First-principles data

Co4GaSn3 (space group Pmmm) was studied in DFT (PBEsol), where its formation energy equals 0.01 eV/atom.

Within WC, K4HgSb2 (space group R-3m) (remark: doubtful: it includes the strain energy of another functional's geometry) is found to have a formation energy of -0.43 eV/atom.